DFT results

interstitial O near the interface of amorphous SiO2 on amorphous InGaZnO4 (model 2), 0.4 Å into the amorphous SiO2 from interface 2, bonded to 2 O at charge +2, bonded to 1 Si + 2 Zn at charge -2 by r2SCAN (remark: one site in one model; includes a wider rearrangement of the stack; the defect moves or rebonds away from this site; not converged with the cell's size; the same calculation in HSE06 missed its lab check) → thermodynamic charge-state transition energy (-1/-2) measured from the valence band top of amorphous InGaZnO4 0.94 eV